A freestanding sheet of PbBr₂ (two layers, turned 180°, Br over a deeper Br) was studied in rev-vdW-DF2, where its binding energy of the two layers equals 0.161 J/m².
A freestanding sheet of InSe (two layers, parallel, Se over Se) was studied in PET-OMAD-S+D3(BJ) (machine-learned potential), where its binding energy of the two layers equals 0.318 J/m².
Within PET-OMat-S+D3(BJ) (machine-learned potential), a freestanding sheet of InTe (two layers, turned 180°, Te over In) is found to have a binding energy of the two layers of 0.308 J/m².
A freestanding sheet of WSe₂ (two layers, turned 180°, Se over Se) was studied in DFT-LDA, where its binding energy of the two layers equals 0.088 J/m².